- Ta2GeTe (010) in No. 44, 5.4 Å film: PET-OMat-S (machine-learned potential) γ_surf 1.48 J/m2
- In-Bi compound InBi in No. 216, (110) slab, 19.4 Å film: r2SCAN (remark: doubtful: it includes the strain energy of another functional's geometry) γ_surf 0.32 J/m2
- orthorhombic CsPbBr3 in Pnma, (010) surface, 9.3 Å film: PBEsol+D3 γ_surf 0.33 J/m2
- SiC (11-20) in No. 160, 6.2 Å film: r2SCAN γ_surf 2.91 J/m2 [lab value: SiC (phase not stated): mean surface energy 2.8 J/m² (ceramic)]
- monoclinic AlNbO4 (100), 17.5 Å film: PBE γ_surf 1.38 J/m2
- L12-ordered Fe3Pt (111), 8.5 Å film: PET-OMat-S (machine-learned potential) γ_surf 1.96 J/m2
- LuNi2B2C (100) in No. 139, 5.1 Å film: r2SCAN (remark: doubtful: it includes the strain energy of another functional's geometry) γ_surf 2.51 J/m2
- hafnium titanium nitride Hf2TiN3 in No. 71, (001) slab, 4.7 Å film: CHGNet 0.3.0 (machine-learned potential) γ_surf 1.45 J/m2
- monoclinic Ni3Se4 (001), 15.8 Å film: SevenNet-l3i5 (machine-learned potential) γ_surf 0.66 J/m2
- manganese telluride MnTe in No. 225, (110) slab, 9.9 Å film: PET-OMat-S (machine-learned potential) (remark: not the ground state) γ_surf 0.51 J/m2
- C54 TiSi2 (010), 10.2 Å film: LDA γ_surf 2.29 J/m2
- α-quartz GeO2 (0001) in No. 152, 5.8 Å film: rigid-ion Morse (force field) γ_surf 2.29 J/m2
- iridium oxide IrO2 in No. 136, (100) slab, 6.8 Å film: PBE γ_surf 1.91 J/m2
- lanthanum nickel silicide LaNiSi in No. 109, (110) slab, 7.3 Å film: LDA γ_surf 1.38 J/m2
- hcp La (10-10) in No. 194, 12.7 Å film: PBEsol γ_surf 0.85 J/m2
- HfZr2CN2 (10-10) in No. 164, 5.6 Å film: PET-OMat-S (machine-learned potential) γ_surf 2.52 J/m2
- In3NAs2 (100) in No. 44, 6.0 Å film: MACE-MPA-0 (machine-learned potential) γ_surf 0.51 J/m2
- magnesium cadmium oxide MgCd3O4 in No. 38, (010) slab, 8.7 Å film: MACE-MPA-0 (machine-learned potential) γ_surf 1.59 J/m2
- magnesium zinc oxide Mg3Zn2O5 in No. 71, (001) slab, 7.5 Å film: r2SCAN (remark: doubtful: it includes the strain energy of another functional's geometry) γ_surf 2.39 J/m2
- PbCrO4 in Cmmm, (010) surface, 10.1 Å film: PET-OMat-S (machine-learned potential) γ_surf 0.47 J/m2
- LaNiBN (100) in No. 129, 7.5 Å film: MACE-MPA-0 (machine-learned potential) γ_surf 1.37 J/m2
- B2NP (11-20) in No. 160, 7.3 Å film: PET-OMAD-S (machine-learned potential) γ_surf 0.82 J/m2
- α-cristobalite SiO2 (001), 8.9 Å film: SCAN (remark: doubtful: it includes the strain energy of another functional's geometry) γ_surf 2.18 J/m2 [lab value: SiO2 (amorphous): mean surface energy 0.26 J/m² (siloxane (Si-O-Si) surface)]
- B1 PbSe (001), 9.2 Å film: LDA (remark: doubtful: it includes the strain energy of another functional's geometry) γ_surf 0.38 J/m2